DFT results

Within r2SCAN+U, Ni(VO)2(PO4)2 in P21/c, #14 is found to have a volume of 11.3 Å³ per atom.
Within r2SCAN+rVV10, niobium oxide trifluoride in Cmcm, #63 is found to have a volume of 12.8 Å³ per atom.